DFT results

crystal & symmetry & theory & result \\
\hline
corundum-type Mg4Ta2O9 & P-3c1 & r2SCAN meta-GGA & electron polaron level below the CBM 1.90 eV; electron self-trapping energy 0.66 eV \\
Bi14WO24 & P1 & r2SCAN meta-GGA & electron polaron level below the CBM 1.37 eV; electron self-trapping energy 0.14 eV \\
BaHf(BO$_3$)$_2$ & R$\bar{3}$c & r2SCAN meta-GGA & electron polaron level below the CBM 3.30 eV; electron self-trapping energy 0.84 eV \\
ordered Ge$_{0.25}$Si$_{0.75}$O$_2$ & Immm & r2SCAN meta-GGA & electron polaron level below the CBM 1.88 eV; electron self-trapping energy 0.24 eV; small electron polaron binding energy on a metal or metalloid site 0.24 eV \\